1. Nd2Ni2Rh in #64: r2SCAN meta-GGA (remark: 4f levels left out) theoretical bandgap energy 0.0 eV
2. MgS2O7 in #2: r2SCAN meta-GGA highest principal lattice thermal conductivity (LTC) at 300 K from an r2SCAN phonon BTE calculation 2.42 W m-1 K-1
3. LiMgIrSn in #216: r2SCAN meta-GGA density 8.78 g cm⁻³, energy relative to competing phases -47 meV per atom, energy of cohesion 3.91 eV atom⁻¹, D(E_F) 0.40 per eV per atom
4. Mg2HgO3 in P-3m1: r2SCAN meta-GGA mean atomic volume 11 A^3/atom
5. KNa2AsO4 in #121: Boltzmann equation in r2SCAN r2SCAN BTE coherent share of κ_lat at 300 K 15.00 %, κ_ph anisotropy ratio (max/min, 300 K, r2SCAN-BTE) 1.71, κ_lat along the lowest-conductivity axis (T = 300 K, BTE, r²SCAN) 1.60 W m-1 K-1, average phonon broadening relative to mode frequency at 300 K from the BTE with the r2SCAN functional 4.60 %, lattice thermal conductivity (κ_xx + κ_yy + κ_zz)/3 at 300 K in r2SCAN 2.4 W m-1 K-1
6. AgZn2InS4 in #31, temperature: 900, bands: hse06, carriers: holes, doping: 19: strained cells' stresses (r2SCAN) longitudinal modulus used as AMSET input 100 GPa
7. Cu2CdSnTe3Se (100) in #8: r2SCAN meta-GGA (remark: may be polar) E_surf 0.4 J m⁻²
8. Sc3AsS2 in #164: r2SCAN meta-GGA total magnetic moment per atom 0.0 μ_B/atom
9. ZnBeSe2 in #122: AMSET without the carriers' screening of phonons (r2SCAN's bands fitted to HSE06's, with spin-orbit coupling) fraction of hole scattering due to polar phonons in the pure crystal at 900 K 95 %, p-type power factor anisotropy at 900 K (AMSET, best-axis peak over worst-axis value at the same doping) 1.0, doping-optimised p-type AMSET power factor along the most favourable axis at 900 K 17.1 μW/(cm K²), AMSET electrical conductivity at 900 K for a hole concentration of 10¹⁹ cm⁻³ 15 S/cm, μ_p from AMSET at 900 K and 10¹⁹ holes/cm³ 10 cm²/Vs
10. Cs3Ag3As2 in #166: PBEsol, with HSE06's band energies weighted hole mobility μ(m*_DOS/m_e)^(3/2) 44 cm²/Vs, μ_p in the basal plane of a uniaxial (tetragonal, trigonal or hexagonal) crystal 5 cm²/Vs
11. Pd5Al6 (123) in #71: r2SCAN meta-GGA E_surf 1.3 J m⁻²
12. AgNb2Te4 in #12: Meep, on r2SCAN+rVV10 WGP extinction ratio at 248 nm 33.0 dB, TM transmittance of the wire-grid polarizer at 248 nm 45 %
13. Sc5Ti3N8 in #166, temperature: 1600: PET-MAD CTE anisotropy Δα (max − min over a, b and c) between 300 K and 1600 K, from MD using a universal MLIP 0.7 ppm/°C
14. CaAcZn2 in #225: DFT (PBEsol) mean atomic volume 26 A^3/atom
15. BaZnSbF in #129: HSE06 hybrid DFT (remark: without spin-orbit coupling) theoretical bandgap energy 0.1 eV
16. NaGeHAs2O8 in #7, temperature: 300: Boltzmann equation in PET-MAD, on a structure that the potential relaxed and DFT didn't average κ_L at 300 K (MLIP, BTE) 2.76 W m-1 K-1, BTE-calculated κ_latt in the direction of easiest heat flow at 300 K (ML interatomic potential) 3.82 W m-1 K-1, LTC in the most thermally resistive direction at 300 K from the phonon Boltzmann equation with MLIP force constants 2.06 W m-1 K-1, anisotropy factor κ_lat(max)/κ_lat(min) at T = 300 K from the BTE with MLIP force constants 1.85, isotropic average of κ_l at 300 K in the absence of isotopic disorder (MLFF-based Boltzmann transport calculation) 2.77 W m-1 K-1, avg. phonon linewidth/frequency (300 K, BTE, ML potential) 3.20 %